K₂AgVS₄(010) slab (space group Fddd, orthorhombic), 6.4 Å film | r²SCAN | conduction band minimum below the vacuum level: 3.42 eV
CaO₄Cl₂, neutral Cl-site vacancy in a sheet, 28-atom cell | GGA-PBEsol (remark: doubtful) | conduction band minimum below the vacuum level: 3.59 eV
Ga4SeS3 (space group C2/m), sheet, 1 layer | rVV10 | conduction band minimum below the vacuum level: 4.31 eV
YInSe3 (space group R3c), (11-20) surface, 14.1 Å film | GGA-PBEsol | conduction band minimum below the vacuum level: 4.86 eV
Ca4GeS5 (space group I4), (100) surface, 8.9 Å film | HLE16 | conduction band minimum below the vacuum level: 2.35 eV
Pt₃TeSe₅ (space group R3, rhombohedral), 2D slab, 1 layer | LDA (remark: doubtful) | conduction band minimum below the vacuum level: 4.41 eV
Be₂ZnSe₃(010) slab (space group Cc, monoclinic), 11.3 Å film | HSE | conduction band minimum below the vacuum level: 2.89 eV
BeCN₂(110) slab (space group I-42d, tetragonal), 10.9 Å film | HSE | conduction band minimum below the vacuum level: 1.60 eV